First-principles data

crystal  space group  theory  result
Ta2Os3Be  P63/mmc, no. 194  r²SCAN  theoretical density 17.83 g/cc; cohesive energy E_c 7.56 eV/atom; DOS at the Fermi level 0.57 per eV per atom
Tc3Ru  P63/mmc, no. 194  r²SCAN  theoretical density 11.70 g/cc; formation energy ΔE_cp relative to the most competing phases -20 meV atom⁻¹; cohesive energy E_c 6.32 eV/atom; DOS at the Fermi level 0.89 per eV per atom